Calculated properties

| formula | case | method | remark | q (stable for all EF in the 1L-WSe2 gap) [e] |
|---|---|---|---|---|
| O vacancy near the interface of amorphous HfO2 on monolayer WSe2 | distance from interface 1 into the amorphous HfO2: 2.0 Å | r2SCAN+rVV10 | one site in one model; shallow levels aren't counted; the defect moves or rebonds away from this site; includes a wider rearrangement of the stack; a lower structure may be missing | 2 |